DFT-LDA gives FeCoSi2 (P21) (remark: doubtful: it includes the strain energy of another functional's geometry) a formation enthalpy of -0.72 eV per atom. GGA-PBEsol predicts that InGa2Al3As6 (Cm) has a lattice parameter a of 15.07 angstrom, a lattice parameter b of 4.049 angstrom, a unit cell dimension c of 9.645 angstrom, a density ρ of 4.602 g/cc, a nearest-neighbor distance averaged over all atoms of 2.462 angstrom and a lattice angle β of the conventional cell of 105.8 degrees. HSE06@PBE gives GeSi₃(1 0 0) (P2/m) (19.2 Å film, hydrogen-capped) a CBM depth below vacuum of 3.62 eV. r²SCAN predicts that the point defect Ta_W in MoSe₄W (P6̄m2) (1 in 4) (remark: doubtful: the moment doesn't fit the electron count, so bands are partly filled on this k-mesh) has a net spin magnetic moment per cell of 0.625 Bohr magnetons and a largest on-site spin moment of 0.123 Bohr magnetons. optB88-vdW gives a freestanding sheet of S₈SnTi₃ (P3̄m1) (1 layer) (remark: doubtful) a density of electronic states g(E) within roughly 0.2 eV on either side of the Fermi level of 0.081 states/eV per atom. r²SCAN predicts that CSi(1 0 0) (Ama2) (7.2 Å film) has a density of electronic states g(E) within roughly 0.2 eV on either side of the Fermi level of 0.170 states/eV per atom. r2SCAN+rVV10 predicts that a (0001)-oriented film of MgO₃Ti (about 9 Å thick, with Sn for the outermost Mg) has a valence band maximum below the vacuum level of 6.21 eV. GGA-PBE gives the point defect As_O (site 2 of 3) in Ba₃O₇Zr₂ (I4/mmm) (14.3% As) (remark: doubtful) a net spin magnetic moment per cell of 0.014 Bohr magnetons and a largest on-site spin moment of 0.006 Bohr magnetons. PET-OMat-S (machine-learned potential) predicts that the (100) surface of HfTiN (Cmmm) (13.9 Å film) has a γ_surf of 1.92 J/m^2. GGA-PBE gives the neutral point defect Siᵢ in PdPtSi₂ (Pmn2₁) (32-atom cell) a largest displacement of a host atom of 1.884 angstrom. GGA-PBEsol gives BiSbSeTe₂(0 1 0) (Cm) (6.4 Å film) a γ_surf of 0.49 J/m^2. r²SCAN gives the point defect Ti_Bi (site 2 of 2) in a sheet of Bi₂GeTe₄ (1 in 8) (remark: doubtful) a CBM depth below vacuum of 4.39 eV. GGA-PBEsol predicts that D022 Al₃Zr has a calculated E_gap of 0.00 eV. When Al3Zr (tetragonal, I4/mmm) is measured, the band gap is 0 eV (a metal, no gap). GGA-PBEsol predicts that the point defect Te_Cl in vacancy-ordered double perovskite Cl₆Cs₂Hf (1 in 24) (remark: doubtful: it includes the strain energy of another functional's geometry) has a ΔE_sub of 3.69 eV. GFN1-xTB (tight binding) predicts that N₄Ti₃Zr (Cmmm) has a V/N of 9.4 Å³ per atom. DFT-LDA gives the neutral point defect Nᵢ in C15 Ir₂Sr (24-atom cell) a density of electronic states g(E) within roughly 0.4 eV on either side of the Fermi level of 0.815 states/eV per atom.